DFT results

## Cs2PbSbH (P21/m), (010) surface, 9.3 Å film
HISS results
ionization potential (IP): 2.88 eV

## tetragonal strontium ruthenium silver phosphide SrRuAgP(100) surface (P4/nmm), 7.9 Å thick
HSE06 hybrid DFT results
theoretical band gap: 0.00 eV

## tetragonal CoCu8 intermetallic (I4/mmm)
r2SCAN meta-GGA results
theoretical band gap: 0.00 eV

## trigonal niobium carbide Nb2C (P-3m1), Al-on-Nb substitution, 1 of 18 replaced
MACE-MPA-0 (machine-learned potential) results
ΔE_sub: 1.36 eV

## tetragonal tin bismuth telluride Sn4BiTe5(110) surface (I4/m), 7.0 Å thick
HSE06 hybrid DFT results
remark: doubtful
WF: 3.79 eV

## orthorhombic C1 Hf1 N1 Ti1 (Pmm2), Bi-on-Ti substitution (next to 2 C and 4 N), 1 of 8 replaced
SCAN+rVV10 results
remark: doubtful: it includes the strain energy of another functional's geometry
ΔE_sub: 7.89 eV

## GeO (Imm2)
r2SCAN+rVV10 results
electron band mass: 0.76 m0

## In2Al2P3Sb (Cm)
HSE06 hybrid DFT results
theoretical band gap: 1.05 eV

## orthorhombic As1 Au1 Se1 (Pca2_1)
HSE06+D3 results
ρ_calc: 8.356 g/cm^3
⟨dNN⟩: 2.423 Å
cell parameter a: 5.906 Å
cell length b: 5.816 Å
average bond length from Se to its 3 closest atoms: 2.485 Å

## monoclinic palladium tin telluride PdSnTe4 (P2/m), neutral native Sn interstitial, calculated in a cell of 24 atoms
r2SCAN meta-GGA results
largest atomic shift in the host crystal: 2.533 Å

## tetragonal Ta2VPd9 intermetallic (P4/mmm), neutral N in an interstitial position, 24-atom cell, μi = μi(pure element)
r2SCAN meta-GGA results
remark: not the ground state; doubtful
ΔEf: 0.61 eV

## Ti3Co2Ga3 (P-62m), (10-10) surface, 17.1 Å film
DFT (PBEsol) results
WF: 4.11 eV

## tetragonal Au1 Cu2 S4 Sb1 (I-42m), Ni-on-Au substitution, 1 of 4 replaced
HSE06 hybrid DFT results
remark: doubtful: it includes the strain energy of another functional's geometry
ΔE_sub: 0.31 eV

## orthorhombic Zr4Co intermetallic (Ibam), (010) face, 6.3 Å thick
r2SCAN meta-GGA results
surface energy γ: 1.58 J/m²

## trigonal zirconium osmium arsenide ZrOsAs (P31m)
r2SCAN+SOC results
density of electronic states g(E) within roughly 0.4 eV on either side of the Fermi level: 0.456 states/eV per atom

## P2-type NaCoO2
PET-OMAD-S (machine-learned potential) results
volume: 9.3 Å³ per atom

## Sc2Co2Zn (Immm)
vdW-DF2 results
density of electronic states g(E) within roughly 0.2 eV on either side of the Fermi level: 0.754 states/eV per atom

## β-MoGe2 (I4/mmm), Mn substituting for Mo, 1 in 9
SevenNet-0 (machine-learned potential) results
ΔE_sub: 1.18 eV

## Au3Cu (Pm-3m), Hg substituting for Au, 4.17% Hg
r2SCAN+SOC results
density of electronic states g(E) within roughly 0.4 eV on either side of the Fermi level: 0.300 states/eV per atom

## hexagonal MgPtSn intermetallic (P-62m)
DFT (PBEsol) results
B0: 103 GPa

## cubic ScAgZnAl intermetallic (F-43m)
DFT (PBEsol) results
density of electronic states g(E) within roughly 0.4 eV on either side of the Fermi level: 0.316 states/eV per atom

## cubic indium gallium selenide In3GaSe4 (Pm-3m)
r2SCAN meta-GGA results
remark: doubtful
Debye temperature from elastic constants: 220.3 K

## Cd3Se2Te (Imm2), (010) surface, 19.8 Å film
DFT (PBEsol) results
ionization potential (IP): 5.36 eV

## cubic indium gallium platinum oxide In6Ga2PtO8 (Fm-3m), Cd-on-In substitution, 1 of 12 replaced
r2SCAN+rVV10 results
net spin magnetic moment per cell: 1 Bohr magnetons
largest single-site spin moment (m_max): 0.065 Bohr magnetons

## rhombohedral vanadium iron gallium selenide V3FeGaSe8 (R3m), neutral missing Se atom (next to 1 Ga and 3 V), calculated in a cell of 26 atoms
r2SCAN meta-GGA results
remark: doubtful
mean outward NN displacement Δr around the defect: -0.130 Å
largest atomic shift in the host crystal: 0.511 Å

## hexagonal Co2Sn3 intermetallic (P6_3/mmc), (0001) face, 12.6 Å thick
HSE06 hybrid DFT results
remark: doubtful: it includes the strain energy of another functional's geometry
surface energy γ: 0.87 J/m²

## L12 CrPt3 (Pm-3m), Li substituting for Cr, 1 in 8
DFT (PBEsol) results
ΔE_sub: -0.71 eV

## CaCuIn (P-62m)
r2SCAN meta-GGA results
density of electronic states g(E) within roughly 0.2 eV on either side of the Fermi level: 0.517 states/eV per atom

## CdO (P63mc), neutral Cd vacancy (site 1 of 2), 32-atom cell, O-rich
r2SCAN+D3(BJ) results
remark: doubtful: it includes the strain energy of another functional's geometry
ΔEf: 3.36 eV

## WHfS4 (C2/m)
rev-vdW-DF2 results
remark: doubtful: it includes the strain energy of another functional's geometry
formation energy: -1.19 eV atom⁻¹

## MgHgS2 (I-42d), Br substituting for S, 1 in 16
DFT-LDA results
remark: doubtful: it includes the strain energy of another functional's geometry
ΔE_sub: 0.43 eV

## PuCo2 (Fd-3m), Fe substituting for Co, 1 in 16
DFT (PBEsol) results
remark: doubtful
density of electronic states g(E) within roughly 0.4 eV on either side of the Fermi level: 2.234 states/eV per atom
spin polarization ratio near the Fermi energy: 72.41 %
net spin magnetic moment per cell: 24.87 Bohr magnetons
largest single-site spin moment (m_max): 4.488 Bohr magnetons